Simulation summary

With RPBE//rev-vdW-DF2, we obtain for the dissociation of adsorbed CH₂OH into adsorbed HCHO and H on the Hf/N-terminated HfN(100) surface (remark: not checked against measurements; the program warned about an electronic state) a ΔE_rxn (species adsorbed separately) of -0.97 eV.

Calculations on the step in which adsorbed MoO₂Cl₂ and adsorbed Zn react to give adsorbed MoO₂Cl and adsorbed ZnCl on Mo(110) with optB88-vdW//rev-vdW-DF2 (remark: this method puts whole depositions too far uphill) yield a ΔE_rxn (species adsorbed separately) of 0.19 eV.

Calculations on the ligand transfer F* + Si(CH3)4 → CH3* + SiF(CH3)3, which hands CH3 to a top Al atom (originally bonded to 4 F and 2 O) on AlOF (amorphous) (A = 1.39 nm² per surface cell) with ωB97M-V//r2SCAN+rVV10 (remark: not checked against measurements; one site of one small amorphous model; the ligand ends on another atom; the starting site has a lower form) yield a reaction energy from the separated reactants to the separated products of 0.58 eV and an E_des of the gaseous product of 0.27 eV.

With RPBE//rev-vdW-DF2, we obtain for the elementary step CH₄* + * → CH₃* + H* on Ru(0001) (remark: not checked against measurements) a ΔE_rxn (species adsorbed separately) of 0.01 eV.

Calculations on the reaction O-H* + O-Hf(NMe2)3* → (O)2Hf(NMe2)2* + HNMe2 (later ligand exchange; following O-H* + Hf(NMe2)4 → O-Hf(NMe2)3* + HNMe2; the grafted Hf is bonded to two O of the surface) on hydroxylated monoclinic ZrO2(-111), with 4.5 bridging OH per nm² (1.33 nm² cell) with ωB97M-V//r2SCAN+rVV10 (remark: not checked against measurements; may be largely strain) yield an E_rxn to fully separated products of 1.37 eV, a reaction energy with products still adsorbed of 0.26 eV and a product desorption energy of 1.11 eV.

With RPBE//rev-vdW-DF2, we obtain for the reaction Al(iPr-amd)(CH3)2* → Al(CH3)2* + iPr-amd* on Cu(111) (iPr-amd: N,N'-diisopropylacetamidinate) (remark: this method puts whole depositions too far uphill) a ΔE_rxn (species adsorbed separately) of 1.27 eV.

Calculations on SiCl₂OCH(CH₃)₂(a) → SiClOCH(CH₃)₂(a) + Cl(a) on the Si-terminated (111) face of TiSi₂, Strukturbericht C54 with rev-vdW-DF2 (remark: not checked against measurements) yield a ΔE_rxn (species adsorbed separately) of 0.33 eV.

Calculations on the reaction O-H* + MoO2(acac)2 → O-MoO(OH)(acac)2* (MoO2(acac)2 = bis(acetylacetonato)dioxomolybdenum) on amorphous Ta₂O₅ with 4.7 OH/nm² (slab cell with a surface area of 1.27 nm²) with r2SCAN+rVV10 (remark: not checked against measurements; one patch of a glass that a learned potential made; the slab has a lower form) yield an energy change of reaction from isolated reactants to adsorbed products of -0.99 eV.

Calculations on the reaction HfCl4 → HfCl3* + Cl* at a full inhibitor layer of ethanol (bound by EtOH + OH* → C2H5O* + H2O; 5.6 per nm²), less one molecule per cell, on Cu2O(100) with 5.6 bridging OH per nm² (a model of copper's native oxide) (1.43 nm² cell) with optB88-vdW//r2SCAN+rVV10 (remark: not checked against measurements; a product has no bond to the surface, and might desorb) yield an energy change of reaction from isolated reactants to adsorbed products of -1.63 eV.

Calculations on the reaction Ti(NH2)CpCl2* → Ti(NH2)CpCl* + Cl* on N/Ti-terminated TiN(100) with RPBE//rev-vdW-DF2 (remark: this method puts whole depositions too far uphill) yield a ΔE_rxn (species adsorbed separately) of -0.43 eV.

With r2SCAN+rVV10, we obtain for the reaction Ge-H* + AsH3 → Ge-AsH2* + H2 on Si0.5Ge0.5(100)-(2×1), with one H on each dimer atom (1.22 nm² cell) (remark: not checked against measurements; one random arrangement of the alloy) an energy change of reaction from isolated reactants to adsorbed products of -0.53 eV, a reaction energy from the separated reactants to the separated products of -0.50 eV and a by-product desorption energy of 0.02 eV.

With r2SCAN+rVV10//rev-vdW-DF2, we obtain for the elementary step CH₂CHCHCO* + * → CHCHCHCO* + H* on Rh(111) (remark: not checked against measurements; the slab's lower magnetic state isn't used) a ΔE_rxn (species adsorbed separately) of -0.05 eV.

With PBE0-D3(BJ) on r2SCAN+rVV10 geometries, we obtain for the reaction Si-O + H2 → Si-H + H-O of one molecule with one Si-O bond in Si₃₀C₁₀O₅₅H₃₀ model of organosilicate glass (SiCOH) with a methyl-to-silicon ratio of 1:3 (lowest of all such bonds tested) (remark: the same calculation in r2SCAN+rVV10 missed its lab check on reaction energies; the glass is a bond-switching model) a reaction energy relative to the gas-phase molecule and the pristine glass (negative = exothermic) of 0.58 eV.

Calculations on decomposition of adsorbed CHNH to adsorbed CH and adsorbed NH on the Pt(111) surface with rev-vdW-DF2 (remark: not checked against measurements) yield a ΔE_rxn (species adsorbed separately) of -0.34 eV.

With RPBE//r2SCAN+rVV10, we obtain for the etch step (*Si)2(*SiF)Si• + Br2(g) → (*Si)2(*SiF)SiBr + Br(g) (the dangling bond taking Br from Br2) on Si(100)-(2×1), with one F on each dimer atom (1.18 nm² cell) (remark: not checked against measurements; other bonds change too; without the halogen atom's spin-orbit coupling) a reaction energy from separated reactants to separated products of -1.03 eV and an energy of reaction from infinitely separated reactants to surface-bound products prior to desorption of -2.12 eV.

With RPBE//rev-vdW-DF2, we obtain for the splitting of adsorbed CHCHC into adsorbed CHCC and one hydrogen adatom on the nitrogen-terminated (101̄1) plane of epsilon-phase TaN (remark: not checked against measurements) a ΔE_rxn (species adsorbed separately) of -0.35 eV.

With r2SCAN+rVV10//rev-vdW-DF2, we obtain for adsorbed TaI₅ + adsorbed H → adsorbed TaI₄ + adsorbed HI on Si-terminated TaSi₂(101̄2) (remark: this method puts whole depositions too far uphill) a ΔE_rxn (species adsorbed separately) of 0.40 eV.

With ωB97M-V//r2SCAN+rVV10, we obtain for the reaction N-H* + Hf(NO3)4 → N-Hf(NO3)3* + HNO3 at a full inhibitor layer of acetylacetone (enol) (bound by Hacac + NH2* → C5H7O2* + NH3; 3.4 per nm²), less one molecule per cell, on amorphous Si₃N₄ with surface densities of 4.3 NH₂ and 4.3 NH per nm² (slab cell with a surface area of 1.16 nm²) (remark: not checked against measurements; its edge-sharing tetrahedra may be unusually reactive; one patch of a glass that a learned potential made; the slab has a lower form) a reaction energy from the separated reactants to the separated products of 0.66 eV.

With rev-vdW-DF2, we obtain for the step in which adsorbed CH₃CNCH and adsorbed O react to give adsorbed CH₂CNCH and adsorbed OH on Ir(111) (remark: not checked against measurements) a ΔE_rxn (species adsorbed separately) of 0.20 eV.

With rev-vdW-DF2, we obtain for Ni(CH₂CHCH₂)(CH₂CHCH)(ads) → Ni(CH₂CHCH₂)(ads) + CH₂CHCH(ads) on mixed-terminated (Al/Ni) NiAl(110) (remark: this method puts whole depositions too far uphill) a ΔE_rxn (species adsorbed separately) of 0.20 eV.

With r2SCAN+rVV10//rev-vdW-DF2, we obtain for the reaction Al(CH3)(Cp)* → Al(Cp)* + CH3* on Al-terminated θ-CuAl2(001) (remark: this method puts whole depositions too far uphill; a bond is so stretched that an adsorbate may be little more than its pieces) a ΔE_rxn (species adsorbed separately) of 0.04 eV.

Calculations on the reaction Si-O + H2O → Si-OH + H-O of one molecule with one Si-O bond in SiO₂ in the amorphous state (single typical site: bond length 1.63 Å, Si under attack with 4 O neighbors, departing O with 2 Si neighbors and a bond angle of 126°) with r2SCAN on r2SCAN+rVV10 geometries (remark: the same calculation in r2SCAN+rVV10 missed its lab check on reaction energies; a learned potential made the glass) yield a reaction energy relative to the gas-phase molecule and the pristine glass (negative = exothermic) of 0.76 eV.

Calculations on the elementary step CCO* + * → C2* + O* on W(110) with RPBE//rev-vdW-DF2 (remark: not checked against measurements) yield a ΔE_rxn (species adsorbed separately) of -2.12 eV.

Calculations on the reaction Al(CH2CHCH2)I2* → AlI2* + CH2CHCH2* on Al/Rh-terminated RhAl(110) with optB88-vdW//rev-vdW-DF2 (remark: this method puts whole depositions too far uphill; a pose with a barely broken bond is lower) yield a ΔE_rxn (species adsorbed separately) of 0.24 eV.